CsK2OsO4 (#119) was studied in r²SCAN, where its average DOS within approximately ±0.4 eV of the Fermi level equals 0.353 states/eV per atom and its near-EF spin polarization equals 98.56 %.
A silicon-on-phosphorus substitution in MgIn2P2 (#194) (site fraction 1/16) was studied in SG4, where its average DOS within approximately ±0.4 eV of the Fermi level equals 0.143 states/eV per atom.
A neutral Sc-on-V antisite in ScV2B6 (P6/mmm) (27-atom cell) was studied in HSE, where its average DOS within approximately ±0.4 eV of the Fermi level equals 0.190 states/eV per atom.
Within WC, a cadmium-on-palladium substitution (site 4 of 4) in Pt2Pd9Cu (#123) (dopant: Cd, 11.1%) is found to have an average DOS within approximately ±0.4 eV of the Fermi level of 1.277 states/eV per atom.
Within r²SCAN, Ta2WAl (#123) is found to have an average DOS within approximately ±0.4 eV of the Fermi level of 0.519 states/eV per atom, a modulus of rigidity (Hill average) of 97.39 GPa, a Young's modulus E in the Hill approximation of 252.8 GPa, a C11 of 294.4 GPa, a C12 of 178.6 GPa and a C13 of 147.7 GPa.
Within DFT-LDA, an arsenic-on-sulfur substitution (next to 3 W) in W3VS6Se2 (#44) (site fraction 1/12) is found to have an average DOS within approximately ±0.4 eV of the Fermi level of 0.473 states/eV per atom.
Within r2SCAN+SOC, ordered W0.5Mo2.5Al (#115) is found to have an average DOS within approximately ±0.4 eV of the Fermi level of 0.420 states/eV per atom.
Within r²SCAN, a cobalt-on-iron substitution in Fe2GaSi (#123) (site fraction 1/16) (remark: doubtful) is found to have an average DOS within approximately ±0.4 eV of the Fermi level of 0.711 states/eV per atom, a near-EF spin polarization of -2.70 %, a total spin magnetic moment of the cell of 0.208 Bohr magnetons and a maximum site-projected spin moment of 0.828 Bohr magnetons.
A mercury-on-aluminum substitution (4-fold site) in La2ScPt4Al3 (#21) (site fraction 1/9) was studied in r²SCAN, where its average DOS within approximately ±0.4 eV of the Fermi level equals 0.700 states/eV per atom.
A neutral oxygen interstitial defect in HfRhSn (#190) (36-atom supercell) was studied in r²SCAN, where its average DOS within approximately ±0.4 eV of the Fermi level equals 0.295 states/eV per atom.
Within SOGGA, neutral copper on the indium site (4-fold site) in Cu3In7 (#229) (40-atom supercell) is found to have an average DOS within approximately ±0.4 eV of the Fermi level of 0.385 states/eV per atom.
Within r2SCAN-L, a neutral Si vacancy (site 3 of 3) in NbSi7C8 (P-4m2) (64-atom cell) is found to have an average DOS within approximately ±0.4 eV of the Fermi level of 0.105 states/eV per atom.